Calculated properties

Formula & Space group & Functional & Result \\
\hline
strontium bismuth vanadium oxide (Sr$_2$BiV$_3$O$_{11}$) & P-1 & r²SCAN & bulk over shear modulus 2.30; longitudinal sound speed 4.78 km/s; transverse sound speed 2.51 km/s; mean sound speed 2.80 km/s; Debye temperature 343 K; minimum lattice thermal conductivity 0.92 W/(m K) \\
intermetallic La$_3$RhIn$_3$Pb$_2$ & P-62m & r²SCAN & calculated band gap 0.00 eV \\
intermetallic V$_3$Mn$_2$Ga$_2$ & R-3m & r²SCAN & field gradient Vzz (Mn) -2.02 ×10²¹ V/m²; field gradient's asymmetry (Mn) 0.00; quadrupole coupling size (Mn) 16.1 MHz; highest NQR line (Mn) 4.84 MHz; field gradient Vzz (Ga) 3.73 ×10²¹ V/m²; field gradient's asymmetry (Ga) 0.00 \\
K$_2$ReI$_2$Cl$_4$ & I4/mmm & r2SCAN+rVV10 & electron density of states mass 7.2 m_e; effective density of conduction states at 300 K 4.8e+20 per cm³; distance to the next conduction band of its spin 0.00 eV; hole mass 2.4 m_e; hole density of states mass 3.4 m_e; effective density of valence states at 300 K 1.5e+20 per cm³ \\
AgBC4N4 & P-43m & r²SCAN & mean Bader charge (Ag) 0.77 e; mean Bader charge (B) 2.14 e; mean Bader charge (C) 0.60 e; mean Bader charge (N) -1.32 e \\
strontium palladium indium silicide (Sr$_2$Pd$_6$InSi) & C2/m & r²SCAN & resistivity times mean free path along worst axis 32.2 ×10⁻¹⁶ Ω m² \\
Ni12Al3Si & P4/mmm & r²SCAN & elastic constant (C11) 290 GPa; elastic constant (C12) 172 GPa; elastic constant (C13) 170 GPa; elastic constant (C33) 291 GPa; elastic constant (C44) 152 GPa; elastic constant (C66) 151 GPa \\
Sr3Co2O6 & C2 & r2SCAN+U & electrons per atom (filled shells, Co 3d) 7.0; band centre from the Fermi level (filled shells, Co 3d) -4.05 eV; electrons per atom (filled shells, O 2p) 5.2; band centre from the Fermi level (filled shells, O 2p) -2.69 eV \\
Zn$_2$SiO$_4$ & Pnma & r²SCAN & distance to the next valence band 0.00 eV \\
intermetallic Sc$_6$MgAl$_5$ & Cmmm & r²SCAN & mean Bader charge (Sc) 1.26 e; mean Bader charge (Mg) 1.29 e; mean Bader charge (Al) -1.77 e \\
RbSbClF$_3$ & P-1 & r²SCAN & nearest neighbours (Sb–F) 1.96 Å; nearest neighbours (Rb–F) 2.81 Å; nearest neighbours (Sb–Cl) 2.90 Å \\
GdH$_2$Cl & R-3m & r2SCAN+rVV10 & electron density of states mass 5.6 m_e; effective density of conduction states at 300 K 3.3e+20 per cm³; distance to the next conduction band of its spin 0.19 eV; hole mass 0.37 m_e; hole density of states mass 1.0 m_e; effective density of valence states at 300 K 2.5e+19 per cm³ \\
ScHfRuGa & P4mm & r²SCAN & plasma frequency 3.10 eV; rms Fermi velocity 4.75 ×10⁵ m/s; resistivity times mean free path 26.8 ×10⁻¹⁶ Ω m²; lowest plasma frequency 2.41 eV; highest plasma frequency 4.14 eV; resistivity times mean free path along best axis 15.6 ×10⁻¹⁶ Ω m² \\
barium lead indium bromide (BaPbIn$_2$Br$_6$) & R3 & r2SCAN+rVV10 & mean electron mass 0.96 m_e \\
intermetallic Ca$_2$Zn$_{15}$Al$_2$ & R-3m & r²SCAN & quadrupole coupling size (Al) 7.06 MHz; highest NQR line (Al) 2.12 MHz \\
Y2Ru3PtSi4 & P-4m2 & r²SCAN & reflectance (450 nm) 41 %; reflectance (550 nm) 49 %; reflectance (633 nm) 48 %; reflectance (650 nm) 49 % \\